Computed values

* ZnSc$_2$N (001) (#63), 13.3-Å-thick slab: HSE12s workfunction 3.49 eV
* IrRu$_2$ (10$\bar{1}$0) (#164), 9.4-Å-thick slab: vdW-DF-cx workfunction 5.21 eV
* Sc$_2$Y$_3$ (11$\bar{2}$0) (#166), 5.1-Å-thick slab: PBEsol workfunction 3.00 eV
* YbNi (010) (#62), 9.7-Å-thick slab: PBEsol workfunction 3.29 eV
* In$_2$Au$_5$Sb$_2$ (11$\bar{2}$0) (#164), 8.2-Å-thick slab: PBEsol workfunction 4.36 eV
* Al$_2$Au$_2$Zr (100) (#129), 4.1-Å-thick slab: r2SCAN workfunction 4.24 eV
* Au$_3$Ge$_2$ (010) (#2), 21.0-Å-thick slab: PBEsol workfunction 4.53 eV
* Co$_3$B (100) (#62), 5.1-Å-thick slab: HSE06 workfunction 4.04 eV
* Al$_2$Pt$_2$Ba (100) (#129), 11.1-Å-thick slab: MS1 workfunction 3.28 eV
* Sn$_4$Au$_3$, (100)-oriented film, roughly 8 angstroms thick, using the ordered phase's crystallographic axes, outermost tin atoms replaced by indium: HSE06 workfunction 4.12 eV
* SnAuNiSb (11$\bar{2}$0) (#156), 6.2-Å-thick slab: OFR2 workfunction 4.58 eV
* TaAuAl (P4/nmm), (100) surface, 8.5 Å film: HSE06 workfunction 3.97 eV